Computed values

[rev-vdW-DF2] cyclo[C(CH₂CH₃)(O)CHCHCHCH](ad) → C5H4Et(ad) + O(ad) on ruthenium (0001) (remark: this method missed its lab check): barrier height from the adsorbed reactant to the transition state = 0.12 eV
[optB88-vdW//rev-vdW-DF2] the reaction NH3* → NH2* + H* on Mo(110) precovered with 4.5 N(CH3)2 per nm², 1.12 nm² cell (remark: the same calculation in rev-vdW-DF2 missed its lab check on clean surfaces' barriers; the layer rearranges into a higher form than its reference, and a lower one may exist; the barrier may be too high, as the path starts above the reactants' lowest state): barrier height from the adsorbed reactant to the transition state = 0.76 eV, activation energy of the reverse reaction from the separately adsorbed products = 1.77 eV
[optB88-vdW//rev-vdW-DF2] CHCHCHC* dissociation to CCHCHC* + H* at the (0001) surface of cobalt (remark: the same calculation in rev-vdW-DF2 missed its lab check): barrier height from the adsorbed reactant to the transition state = 0.45 eV
[RPBE//rev-vdW-DF2] reaction HMe-amd* → Me-amd* + H* on Co/Si-terminated CoSi(100), HMe-amd: N,N'-dimethylacetamidine, Me-amd: N,N'-dimethylacetamidinate: barrier height from the adsorbed reactant to the transition state = 0.45 eV, transition-state energy referenced to the vapor-phase reactant = 0.06 eV
[rev-vdW-DF2] I atom transfer from adsorbed WI₃ to the Si-terminated (112) surface of tetragonal WSi₂, leaving WI₂* (remark: this method missed its lab check): barrier height from the adsorbed reactant to the transition state = 0.06 eV
[optB88-vdW//rev-vdW-DF2] AlClI* -> AlI* + Cl* on γ-TiAl(110) with Al termination (remark: the same calculation in rev-vdW-DF2 missed its lab check): barrier height from the adsorbed reactant to the transition state = 0.32 eV
[r2SCAN+rVV10//rev-vdW-DF2] surface reaction H₂_ads → 2 H_ads at the N/Ti-terminated (100) surface of TiN (remark: the same calculation in rev-vdW-DF2 missed its lab check): barrier height from the adsorbed reactant to the transition state = 0.85 eV, transition-state energy referenced to the vapor-phase reactant = 0.68 eV
[rev-vdW-DF2] the reaction HCO* → CH* + O* on Si-terminated PtSi(011) (axes b < a < c) (remark: this method missed its lab check): barrier height from the adsorbed reactant to the transition state = 1.27 eV